Computed values

r²SCAN-D4//ωB97X-D3(BJ) gives gaseous Mo(EtCp)(CO)2 (name: dicarbonyl(ethylcyclopentadienyl)molybdenum) (remark: not checked against measurements) a vertical EA of 1.37 eV, an EA (adiabatic) of 1.63 eV and a negative-ion vertical detachment energy of 1.89 eV.
PBE0-D3(BJ)//ωB97X-D3(BJ) gives gaseous CHCl (name: chloromethylene) (remark: not checked against measurements; a ground state's spin is unsure) a vertical EA of 1.08 eV.
CCSD(T)//ωB97X-D3(BJ) predicts that gaseous RhOI (name: iodooxorhodium) (remark: not checked against measurements; spin-contaminated; probably a little low, as the bonds to iodine come out too short) has a vertical EA of 2.49 eV.
B2GP-PLYP-D3(BJ)//ωB97X-D3(BJ) gives gaseous Co(NH2)2 (name: diamidocobalt) (remark: not checked against measurements; spin-contaminated; not a one-electron transition, so may not be a spectrum's first strong band) a vertical EA of 0.50 eV.
B2GP-PLYP-D3(BJ)//ωB97X-D3(BJ) predicts that gaseous SnClI (name: chloroiodotin) (remark: not checked against measurements; probably a little low, as the bonds to iodine come out too short) has a vertical EA of 1.45 eV and a negative-ion vertical detachment energy of 1.78 eV.
CCSD(T)//ωB97X-D3(BJ) gives gaseous CoF(NH2) (name: amidofluorocobalt) (remark: not checked against measurements; spin-contaminated) a vertical EA of 1.39 eV, an EA (adiabatic) of 1.45 eV and a negative-ion vertical detachment energy of 1.61 eV.
PBE0-D3(BJ)//ωB97X-D3(BJ) predicts that gaseous GaCl2I (name: dichloroiodogallium) (remark: not checked against measurements; probably a little low, as the bonds to iodine come out too short) has a vertical EA of 0.73 eV and a negative-ion vertical detachment energy of 3.12 eV.
PBE0-D3(BJ)//ωB97X-D3(BJ) predicts that gaseous Co(PF3)3 (name: tris(trifluorophosphine)cobalt) (remark: not checked against measurements; the double hybrid and the other functionals disagree) has a vertical EA of 1.41 eV, an EA (adiabatic) of 2.16 eV and a negative-ion vertical detachment energy of 3.27 eV.
B2GP-PLYP-D3(BJ)//ωB97X-D3(BJ) gives gaseous TiCl2I (name: dichloroiodotitanium) (remark: not checked against measurements; probably a little low, as the bonds to iodine come out too short) a vertical EA of 1.76 eV and a negative-ion vertical detachment energy of 2.54 eV.
CCSD(T)//ωB97X-D3(BJ) predicts that gaseous GeF3I (name: trifluoroiodogermane) (remark: not checked against measurements; probably a little low, as the bonds to iodine come out too short) has a vertical EA of 0.56 eV and a negative-ion vertical detachment energy of 3.38 eV.
ωB97M-V//ωB97X-D3(BJ) predicts that gaseous RhOI2 (name: diiodooxorhodium) (remark: not checked against measurements; spin-contaminated; probably a little low, as the bonds to iodine come out too short) has a vertical EA of 3.17 eV.
PBE0-D3(BJ)//ωB97X-D3(BJ) predicts that gaseous SrI (name: strontium monoiodide) (remark: not checked against measurements; the neutral has a lower form; probably a little low, as the bonds to iodine come out too short) has a vertical EA of 1.11 eV.
r²SCAN-D4//ωB97X-D3(BJ) predicts that gaseous CuH(dmap) (name: (1-dimethylamino-2-propoxo)hydridocopper) (remark: not checked against measurements; the double hybrid and the other functionals disagree) has a vertical EA of 1.12 eV and a negative-ion vertical detachment energy of 2.11 eV.
CCSD(T)//ωB97X-D3(BJ) gives gaseous NiBr2 (name: nickel dibromide) (remark: not checked against measurements; not a one-electron transition, so may not be a spectrum's first strong band) a vertical EA of 3.14 eV and a negative-ion vertical detachment energy of 3.30 eV.
r²SCAN-D4//ωB97X-D3(BJ) predicts that gaseous Ni(OH)(acac) (name: (acetylacetonato)(hydroxo)nickel) (remark: not checked against measurements; the double hybrid and the other functionals disagree) has a vertical EA of 0.99 eV.
CCSD(T)//ωB97X-D3(BJ) predicts that gaseous ScI2(OH) (name: hydroxodiiodoscandium) (remark: not checked against measurements; probably a little low, as the bonds to iodine come out too short) has a vertical EA of 1.19 eV and a negative-ion vertical detachment energy of 1.61 eV.